DFT results

## TiSnS₃Se (110) surface in Imm2, 15.1 Å thick layer
mBEEF results
electron affinity: 5.70 eV

## HfMn₂P₂ (100) surface in I4/mmm, 3.8 Å thick layer
DFT-PBEsol results
work function: 4.58 eV

## Pb₂SnS₃ (010) surface in Pmmn, 12.4 Å thick layer
DFT (LDA) results
calculated band gap: 1.11 eV

## SrRuGa, (101) film, about 8 Å thick (on the ordered crystal's own axes)
DFT-HSE06 results
calculated band gap: 0.00 eV

## In₃Al₂N₃P₂ in Cm, neutral In vacancy (V_In) (site 3 of 3), supercell of 30 atoms
DFT (LDA) results
remark: doubtful: the moment doesn't fit the electron count, so bands are partly filled on this k-mesh
net spin moment of the cell: 0.832 μB
largest spin moment on one atom: 0.243 μB

## Hf2ZrTiSe8 in P3m1, neutral Se vacancy (site 6 of 8), 36-atom cell
r2SCAN+D3(BJ) results
calculated gap between filled and empty levels: 0.000 eV

## Pd2Sn in P-62m
DFT-HSE06 results
density of states within about 0.4 eV of the Fermi level: 0.245 states/eV per atom

## MoRh2 in Cmcm, neutral Rh vacancy (next to 4 Mo and 8 Rh), 36-atom cell, Rh-rich
DFT-PBEsol results
formation energy: 2.69 eV